Computed values

Compound  Symmetry  Case  Method  Remark  Defect formation energy [eV]
beta1-Cu3Al  Fm-3m  neutral Al-on-Cu antisite (next to 8 Cu), 32-atom cell, Al-rich  DFT-PBEsol  doubtful: it includes the strain energy of another functional's geometry  -0.61